a single P atom adsorbed on a suspended 2H-WSe₂ monolayer was studied in dielectric-dependent range-separated hybrid r2SCAN, where its most stable charge with Fermi level in mid gap equals 0.00 e, its highest stable charge equals 1 e and its lowest stable charge equals -1 e.
Within rev-vdW-DF2, Cr interstitial impurity inside a free-standing trigonal-prismatic (2H) WS₂ monolayer is found to have a most stable charge with Fermi level in mid gap of 0.00 e.
N interstitial impurity inside a free-standing trigonal-prismatic (2H) MoS₂ monolayer was studied in hybrid DFT (HSE06), where its most stable charge with Fermi level in mid gap equals 0.00 e, its highest stable charge equals 1 e and its lowest stable charge equals -1 e.